DFT results

transition-state theory on r2SCAN+rVV10 gives a single Ta adatom on Al(111) (remark: this method missed its lab check on barriers; the prefactor is assumed, and may be tenfold off) a hopping rate per path in the easiest direction at 25 °C of 2.9e+10 s⁻¹, a hopping rate per path in the easiest direction at 100 °C of 1.1e+11 s⁻¹ and a hopping rate per path in the easiest direction at 250 °C of 5.1e+11 s⁻¹.
transition-state theory on r2SCAN+rVV10 gives a ruthenium adatom on zinc (0001) (remark: this method missed its lab check on barriers; the adatom is partly embedded, or the surface buckles under it; the prefactor is assumed, and may be tenfold off) a hopping rate per path in the easiest direction at 25 °C of 23 s⁻¹, a hopping rate per path in the easiest direction at 100 °C of 5800 s⁻¹, a hopping rate per path in the easiest direction at 250 °C of 3.4e+06 s⁻¹ and a hopping rate per path in the easiest direction at 400 °C of 1.2e+08 s⁻¹.
transition-state theory on PBEsol with r2SCAN+rVV10's prefactor gives a single W adatom on one pseudomorphic layer of Zn grown on Cu(111) (remark: not checked against measurements; the adatom is metastable, as it's lower once it enters or rearranges the surface; functionals disagree on its spin; the added element's arrangement is assumed) a hopping rate per path in the easiest direction at 25 °C of 18000 s⁻¹, a hopping rate per path in the easiest direction at 100 °C of 910000 s⁻¹, a hopping rate per path in the easiest direction at 250 °C of 7.9e+07 s⁻¹ and a hopping rate per path in the easiest direction at 400 °C of 9.3e+08 s⁻¹.
transition-state theory on r2SCAN+rVV10 with RPBE's prefactor gives one Ru atom adsorbed on the Co(0001) slab with an applied equibiaxial tensile strain of 1.5% (remark: not checked against measurements; only a scale, as the barrier is under 3 kT) a hopping rate per path in the easiest direction at 25 °C of 1.2e+11 s⁻¹, a hopping rate per path in the easiest direction at 100 °C of 2.1e+11 s⁻¹, a hopping rate per path in the easiest direction at 250 °C of 4e+11 s⁻¹ and a hopping rate per path in the easiest direction at 400 °C of 5.8e+11 s⁻¹.
transition-state theory on HSE06//r2SCAN+rVV10 with r2SCAN+rVV10's prefactor predicts that a single H adatom on uncoated GaN(10-10) (remark: the same calculation in r2SCAN+rVV10 missed its lab check on barriers) has a hopping rate per path in the easiest direction at 25 °C of 3.1e-21 s⁻¹, a hopping rate per path in the easiest direction at 100 °C of 2e-14 s⁻¹, a hopping rate per path in the easiest direction at 250 °C of 1.2e-06 s⁻¹ and a hopping rate per path in the easiest direction at 400 °C of 0.026 s⁻¹.
transition-state theory on RPBE with r2SCAN+rVV10's prefactor predicts that a single Rh adatom on a pseudomorphic Rh monolayer on Ir(111) (remark: not checked against measurements; functionals disagree on its spin; the added element's arrangement is assumed) has a hopping rate per path in the easiest direction at 25 °C of 1.1e+10 s⁻¹ and a hopping rate per path in the easiest direction at 100 °C of 3.2e+10 s⁻¹.
transition-state theory on rev-vdW-DF2 with r2SCAN+rVV10's prefactor predicts that a single N adatom on uncoated AlN(10-10) (remark: the same calculation in r2SCAN+rVV10 missed its lab check on barriers; assumes that the spin changes freely along the path) has a hopping rate per path in the easiest direction at 25 °C of 3.5e-17 s⁻¹, a hopping rate per path in the easiest direction at 100 °C of 3.4e-11 s⁻¹, a hopping rate per path in the easiest direction at 250 °C of 0.00022 s⁻¹ and a hopping rate per path in the easiest direction at 400 °C of 1.4 s⁻¹.
transition-state theory on rev-vdW-DF2 with r2SCAN+rVV10's prefactor gives an adsorbed Al monomer on Ru(0001) with a complete H adlayer occupying the threefold fcc sites (remark: the same calculation in r2SCAN+rVV10 missed its lab check on barriers) a hopping rate per path in the easiest direction at 25 °C of 1.2e+10 s⁻¹, a hopping rate per path in the easiest direction at 100 °C of 5.5e+10 s⁻¹, a hopping rate per path in the easiest direction at 250 °C of 3e+11 s⁻¹ and a hopping rate per path in the easiest direction at 400 °C of 7.7e+11 s⁻¹.
transition-state theory on rev-vdW-DF2 with r2SCAN+rVV10's prefactor predicts that an adsorbed Co monomer on TiN(111) precovered with one monolayer of O in the positions of the next N atoms (remark: the same calculation in r2SCAN+rVV10 missed its lab check on barriers; an idealized termination) has a hopping rate per path in the easiest direction at 25 °C of 130000 s⁻¹, a hopping rate per path in the easiest direction at 100 °C of 4e+06 s⁻¹, a hopping rate per path in the easiest direction at 250 °C of 2e+08 s⁻¹ and a hopping rate per path in the easiest direction at 400 °C of 1.8e+09 s⁻¹.
transition-state theory on rev-vdW-DF2 predicts that a single Ag adatom on bare θ-TaN(0001), ending in Ta (remark: the same calculation in r2SCAN+rVV10 missed its lab check on barriers; only a scale, as the barrier is under 3 kT) has a hopping rate per path in the easiest direction at 400 °C of 1.1e+11 s⁻¹.
transition-state theory on RPBE with r2SCAN+rVV10's prefactor gives a single Cu adatom on Sb-substituted W(110) (Sb in 1/4 of the top layer) (remark: not checked against measurements; the added element's arrangement is assumed) a hopping rate per path in the easiest direction at 25 °C of 120 s⁻¹, a hopping rate per path in the easiest direction at 100 °C of 15000 s⁻¹, a hopping rate per path in the easiest direction at 250 °C of 3.7e+06 s⁻¹ and a hopping rate per path in the easiest direction at 400 °C of 7.9e+07 s⁻¹.
transition-state theory on RPBE predicts that a phosphorus adatom on nickel (111) (remark: the same calculation in r2SCAN+rVV10 missed its lab check on barriers; only a scale, as the barrier is under 3 kT) has a hopping rate per path in the easiest direction at 400 °C of 3.1e+11 s⁻¹.
transition-state theory on RPBE with r2SCAN+rVV10's prefactor predicts that a single Ru adatom on Mo(110) with Au in a quarter of its top layer (remark: not checked against measurements; the added element's arrangement is assumed) has a hopping rate per path in the easiest direction at 25 °C of 2.2e-11 s⁻¹, a hopping rate per path in the easiest direction at 100 °C of 9e-07 s⁻¹, a hopping rate per path in the easiest direction at 250 °C of 0.17 s⁻¹ and a hopping rate per path in the easiest direction at 400 °C of 140 s⁻¹.
transition-state theory on PBEsol with r2SCAN+rVV10's prefactor gives a single Ag self-adatom on Ag(111) under 3% biaxial compression (remark: not checked against measurements; only a scale, as the barrier is under 3 kT) a hopping rate per path in the easiest direction at 25 °C of 1.9e+11 s⁻¹, a hopping rate per path in the easiest direction at 100 °C of 2.8e+11 s⁻¹, a hopping rate per path in the easiest direction at 250 °C of 4.3e+11 s⁻¹ and a hopping rate per path in the easiest direction at 400 °C of 5.5e+11 s⁻¹.
transition-state theory on PBEsol predicts that one Rh adatom on Rh(111) with substitutional W at x = 0.25 in the first atomic layer (remark: not checked against measurements; the added element's arrangement is assumed) has a hopping rate per path in the easiest direction at 25 °C of 3.3e-05 s⁻¹, a hopping rate per path in the easiest direction at 100 °C of 0.082 s⁻¹, a hopping rate per path in the easiest direction at 250 °C of 600 s⁻¹ and a hopping rate per path in the easiest direction at 400 °C of 83000 s⁻¹.
transition-state theory on PBEsol with r2SCAN+rVV10's prefactor predicts that a single Cu adatom on In-substituted Ta(110) (In in 1/4 of the top layer) (remark: not checked against measurements; the added element's arrangement is assumed) has a hopping rate per path in the easiest direction at 25 °C of 0.20 s⁻¹, a hopping rate per path in the easiest direction at 100 °C of 82 s⁻¹, a hopping rate per path in the easiest direction at 250 °C of 81000 s⁻¹ and a hopping rate per path in the easiest direction at 400 °C of 3.7e+06 s⁻¹.
transition-state theory on PBEsol with r2SCAN+rVV10's prefactor predicts that a single Mo adatom on monolayer 1T-HfS2 (remark: the same calculation in r2SCAN+rVV10 missed its lab check on barriers; assumes that the spin changes freely along the path) has a hopping rate per path in the easiest direction at 25 °C of 3.9e-14 s⁻¹, a hopping rate per path in the easiest direction at 100 °C of 7.2e-09 s⁻¹, a hopping rate per path in the easiest direction at 250 °C of 0.0073 s⁻¹ and a hopping rate per path in the easiest direction at 400 °C of 16 s⁻¹.
transition-state theory on rev-vdW-DF2 with r2SCAN+rVV10's prefactor gives an isolated W adatom on graphene (remark: the same calculation in r2SCAN+rVV10 missed its lab check on barriers; functionals disagree on its spin; only a scale, as the barrier is under 3 kT) a hopping rate per path in the easiest direction at 25 °C of 2.4e+11 s⁻¹, a hopping rate per path in the easiest direction at 100 °C of 3e+11 s⁻¹, a hopping rate per path in the easiest direction at 250 °C of 3.8e+11 s⁻¹ and a hopping rate per path in the easiest direction at 400 °C of 4.3e+11 s⁻¹.
transition-state theory on r2SCAN+rVV10 predicts that a single Al adatom on Si(111), with one Cl on each top Si atom (remark: this method missed its lab check on barriers; may depend on the cell and k-mesh) has a hopping rate per path in the easiest direction at 25 °C of 1.1e+10 s⁻¹, a hopping rate per path in the easiest direction at 100 °C of 3.2e+10 s⁻¹ and a hopping rate per path in the easiest direction at 250 °C of 1.2e+11 s⁻¹.
transition-state theory on PBEsol gives a palladium adatom on platinum (110) (remark: the same calculation in r2SCAN+rVV10 missed its lab check on barriers) a hopping rate per path in the easiest direction at 25 °C of 0.12 s⁻¹, a hopping rate per path in the easiest direction at 100 °C of 58 s⁻¹, a hopping rate per path in the easiest direction at 250 °C of 65000 s⁻¹ and a hopping rate per path in the easiest direction at 400 °C of 3.2e+06 s⁻¹.
transition-state theory on RPBE with PBEsol's prefactor predicts that a cobalt adatom on palladium (111) (remark: the same calculation in r2SCAN+rVV10 missed its lab check on barriers; the slab's magnetism may be an artefact) has a hopping rate per path in the easiest direction at 25 °C of 3e+10 s⁻¹ and a hopping rate per path in the easiest direction at 100 °C of 7.7e+10 s⁻¹.